Computed values

Si0.5Ge0.5(100)-(2×1), each dimer atom carrying one H, after 3.3 HCl per nm² have adsorbed, 1.23 nm² cell by r2SCAN+rVV10 (remark: a rebuilt layer, which a real surface needn't reach; one random arrangement of the alloy) -> ⟨q_Bader⟩ before modification, surface Ge sites taking up 1 added H 0.14 e, mean Bader charge of surface Ge bonded to 1 added H, after modification 0.54 e, mean length of the intact back bonds to Ge, Si before the modification (surface Ge bonded to 1 H of the added atoms) 2.424 Å, mean length of the intact back bonds to Ge, Si after the modification (surface Ge bonded to 1 H of the added atoms) 2.396 Å
the gas-phase dissociative electron attachment e⁻ + Mo(NtBu)(NMe2) → Mo(NMe2) + NtBu⁻ by PBE0-D3(BJ)//ωB97X-D3(BJ) (remark: not checked against measurements) -> Eth (thermochemical, 0 K) 4.36 eV
pristine Rh(111), Cl atom (in Cl3Ti; bonded to Ti, and to Rh of the surface; one of 2 alike) of the adsorbed product of the step TiCl4 → TiCl3* + Cl*, coverage 1.01 per nm² by RPBE ΔSCF on r2SCAN+rVV10 geometries (remark: not checked against measurements; the product may have lower forms) -> ΔEB(Cl 2p3/2) relative to Ti-bonded Cl in TiCl4 gas with the surface's pre-adsorption work function added -2.35 eV
gas-phase dissociative electron attachment e⁻ + Hf(NH2)2(NMe2) → Hf(NH2)(NMe2)⁻ + NH2 by ωB97M-V//ωB97X-D3(BJ) (remark: not checked against measurements) -> Eth (thermochemical, 0 K) 4.24 eV
the gas-phase dissociation SnH2(AsH3) → SnH2 + AsH3 by PBE0-D3(BJ)//ωB97X-D3(BJ) (remark: not checked against measurements) -> bond dissociation energy at 0 K 0.59 eV
TiN (100), bare, reaction [C5H9O2]* + MoCl5 → Cl* + [C5H9O2]MoCl4* at a full inhibitor layer of pivalic acid (bound by tBuCOOH → C5H9O2* + ½ H2; 3.9 per nm²), 1.78 nm² cell by optB88-vdW//r2SCAN+rVV10 (remark: not checked against measurements; from a constrained structure, not a true saddle; the adsorbed precursor is ionized, so this holds only at about one per cell; the reference layer relaxed to a lower form) -> Ea from the adsorbed state 3.89 eV
a bilayer of H-WSTe (Te-W-S from the bottom) on WSe2 in AbA BcB stacking, sites lettered from the bottom, anions in capitals, strained to a common lattice by HSE06 on r2SCAN+rVV10 geometries (remark: not checked against measurements) -> computed E_gap 1.1 eV
wurtzite GaN with 8.33% Sr and 8.33% Ti on the cation sublattice, stress-free, one quasi-random Ga40Sr4Ti4N48 cell by GGA-PBEsol (remark: not checked against measurements) -> lattice constant a 3.256 Å, c lattice parameter 5.241 Å
α-cristobalite SiO2(101) surface with 4.9 single silanol groups per nm², band of the Si-O stretch of OH bonded to Si (mixed with the motion of the slab's own bonds; the lower in wavenumber of 2 such; one mode per cell) at the reacting site after the step O-H* + Mo(NtBu)2(NMe2)2 → O-Mo(NtBu)2(NMe2)* + HNMe2, 1.6 nm² cell by r2SCAN+rVV10 (remark: such values missed their lab check in r2SCAN+rVV10; the product may have lower forms) -> harmonic frequency ω 906 cm⁻¹, ω_harm (D in place of H) 910 cm⁻¹
gas-phase dissociative electron attachment e⁻ + RhCp(CO)(py) → RhCp(py)⁻ (rearranged) + CO, py: pyridine by B2GP-PLYP-D3(BJ)//ωB97X-D3(BJ) (remark: not checked against measurements) -> Eth (thermochemical, 0 K) 1.09 eV
V_O with added F near the a-Al2O3/a-In3GaZn2O8 interface, 0.4 Å into the amorphous Al2O3 from interface 2 by HISS (remark: one site in one model; shallow levels aren't counted; includes a wider rearrangement of the stack) -> Fermi-level-independent charge state in the band gap of amorphous In3GaZn2O8 1 e
OSG network (SiCOH) of composition Si30C10O55H30 with a third as many CH3 groups as silicon atoms, reaction Si-O + NH3 → Si-NH2 + H-O of one molecule with one Si-O bond, at one 1.6 Å bond picked as typical, with the attacked Si bonded to 4 O, and the leaving O to 2 Si at an angle of 153° to the bond by r2SCAN+rVV10 (remark: barely checked against measurements; the glass is a bond-switching model; probably about 0.2 eV too low, to judge by coupled cluster on molecules) -> energy of the activated complex relative to the free gas and the bare glass 1.74 eV, activation energy relative to the molecule's lowest-energy state next to the bond 0.55 eV
the gas-phase ion-pair formation e⁻ + BMe2(NEt2) → BMe(NEt2)⁺ + CH3⁻ + e⁻ by B2GP-PLYP-D3(BJ)//ωB97X-D3(BJ) (remark: not checked against measurements) -> Eth (thermochemical, 0 K) 9.68 eV
[Ni(C7H6N2)(H2O)5]2+ cation in aqueous media, octahedral, triplet, ligand bound by 1 ring N, protonated at ring N; ligand, in any protonation state: benzimidazole by B3LYP-D4/C-PCM with no outer waters -> largest harmonic wavenumber 3824 cm⁻¹
the intermediate in the aqueous cleavage of the Zn-O bond of Zn(OH)(H2O)2-OZn(OH)(H2O)2 (a cluster model of an oxide of In, Ga, Zn or Sn, such as IGZO or ITO) by F⁻, 3 further explicit waters, etchant at 1 mol/L, a path on which the metal first binds the new group; at this point: with the bond whole and a new group other than water on the metal by B3LYP-D4/C-PCM -> Zn–O_LG distance (LG: leaving group) 2.002 Å, new-bond length d(Zn–F) 1.929 Å, entering group–reaction centre–leaving group bond angle 113 degrees
diamond cubic silicon [Fd-3m, No. 227], As_Si by HSE06 + a hydrogenic model with r2SCAN's band mass (remark: this method missed its lab check) -> donor level (0/+1) above Ev 1.11 eV, donor level (0/+1) below Ec 0.03 eV; vs measured: Si (Fd-3m): defect level below the conduction band 53.51 meV (for As, donor, neutral, ground state), defect level below the conduction band 0.05 eV (for As, donor, substitutional)
In2Pd8Se [P4/mmm, No. 123], r2SCAN structure by r2SCAN + Boltzmann transport with a constant relaxation time (remark: this method missed its lab check on Hall coefficients for a constant mean free path) -> ordinary low-field Hall coefficient RH for B ∥ a at 295 K (negative for electrons) 1.00 ×10⁻¹⁰ m³/C, ordinary weak-field Hall coefficient at 295 K with the field along the c axis (negative for electron-like carriers) 3.41 ×10⁻¹⁰ m³/C, ordinary ⟨RH⟩ (295 K, B → 0, orientation average) 1.81 ×10⁻¹⁰ m³/C
Yb-doped rocksalt GaN with 8.33% of the cation sites substituted, stress-free, one quasi-random Ga44Yb4N48 cell by r2SCAN+rVV10 -> cell volume per cation 19.45 Å3
two-atom system of uncharged F and Xe in free space, lowest electronic state found, relative to the separate atoms by scalar-relativistic LDA (remark: not checked against measurements) -> interatomic potential at 1.1 Å 46.32 eV, interatomic potential at 1.2 Å 27.60 eV, interatomic potential at 1.3 Å 16.29 eV, interatomic potential at 1.4 Å 9.427 eV, interatomic potential at 1.5 Å 5.206 eV, interatomic potential at 1.6 Å 2.569 eV
amorphous Ga-Zn oxide (Ga:Zn = 5:1), Ga atom (neighbours O at 1.84, 1.88 and 1.89 Å; H at 1.86 Å; nearest metal Ga at 2.67 Å; 1.53 Å from the defect) at an O vacancy holding one H (charge 0; as H on metal; the missing O was bonded to 3 Ga; nearest metals Ga at 1.5 Å, Ga at 1.8 Å, Ga at 2.1 Å, Ga at 3.2 Å and Ga at 3.7 Å) by LAK on r2SCAN geometries (remark: not checked against measurements; a learned potential made the glass; the isotropic part lacks core polarization; this form is never the stable one in HSE06) -> ⁶⁹Ga isotropic hyperfine coupling constant 640 MHz, ⁶⁹Ga hyperfine tensor principal component with the smallest absolute value 594 MHz, intermediate-magnitude principal component of the gallium-69 hyperfine interaction 602 MHz, largest-magnitude principal value of the ⁶⁹Ga hyperfine tensor 725 MHz
gas-phase reaction B(iPr)3 → B(iPr)2 + iPr by a collision-limit estimate on ωB97M(2)//PBE0-D3(BJ) (remark: not checked against measurements) -> log10 of an upper bound on the high-pressure rate constant in s⁻¹ at 200 °C -23.6, log10 of an upper bound on the high-pressure rate constant in s⁻¹ at 300 °C -15.8, log10 of an upper bound on the high-pressure rate constant in s⁻¹ at 400 °C -10.3
zinc-blende aluminum phosphide [F-43m, No. 216], Zn_Al by HSE -> minimum Zn–P interatomic distance in charge state 0 2.36 Å, magnitude of the Zn displacement from its lattice site for defect charge 0 0.05 Å, minimum Zn–P interatomic distance in charge state -1 2.38 Å, magnitude of the Zn displacement from its lattice site for defect charge -1 0.01 Å
fluorinated monoclinic HfO2(-111) at a coverage of 18.3 F nm⁻², one impact of a neutral 15 eV Ar atom, incident along the normal, aimed at a point 0.1 Å from the middle of the widest gap between the top atoms, on a line that passes 1.73 Å from F 1.0 Å above the top and 1.85 Å from F 0.3 Å above the top, slab at 0 K by r2SCAN molecular dynamics (remark: the total energy wasn't well conserved; one trajectory, not a mean) -> maximum recoil energy of any O target atom 0.48 eV, maximum recoil energy of any Hf target atom 3.35 eV, maximum recoil energy of any F target atom 1.15 eV
restructured a-InGaZnO4 with OH groups after adsorption of 5.2 HF molecules per nm², removal of one surface atom as InF3(g), 1.16 nm² cell by rev-vdW-DF2//r2SCAN+rVV10 (remark: not checked against measurements; a rebuilt layer, which a real surface needn't reach; an upper bound; one patch of a glass that a learned potential made) -> ΔE_rem (minimum over sites found, any ligands supplied by the surface) 3.82 eV